Calculated properties

Task: estimate the r2SCAN+rVV10 result for an MFM capacitor at 0 V (ferroelectric: tetragonal P4mm KNbO3 (001), both electrodes: Ag (001)) (17 cation planes thick, ending in NbO2, fcc Ag strained to fit the film, started as one domain, polarity named as it started) (remark: not checked against measurements; the film split into two opposed domains, so its polarization and field are only means; sensitive to the k-mesh; carriers spilled into the film in r2SCAN+rVV10, so barriers and fields reflect a pinned band edge, not the interface; rough, as the potential in the film isn't linear).
Answer: electric displacement field at the center of the film 9.4 μC/cm²

Task: estimate the r2SCAN+rVV10 result for an orthorhombic (Pca2_1) Hf0.5Zr0.5O2(001) ferroelectric capacitor with W(110) electrodes at zero bias (8 cation planes thick, ordered alloy, bcc W strained to fit the film, abrupt single-domain model, polarization counted from cubic fluorite, with Mo in place of all the outermost cations and 1 O added for each outermost cation at its top interface, polarized away from the top interface) (remark: not checked against measurements; sensitive to spin).
Answer: electric displacement field at the center of the film 52.7 μC/cm²